First-principles data

dissociation of adsorbed NH₃ into adsorbed NH₂ and H on the Ir(211) surface precovered with 1.6 MeCp ligands per nm², cell cross-section 1.82 nm^2
functional: harmonic transition-state theory on r2SCAN+rVV10//rev-vdW-DF2
remark: the same calculation in rev-vdW-DF2 missed its lab check on clean surfaces' barriers
log₁₀ of the forward rate constant k_f (s⁻¹) at 200 °C: 4.4
log₁₀ of the forward rate constant k_f (s⁻¹) at 300 °C: 5.9
log₁₀ of the forward rate constant k_f (s⁻¹) at 400 °C: 7.0
log10(k_rev/s⁻¹) at 300 °C, per site at unit coverages: -1.6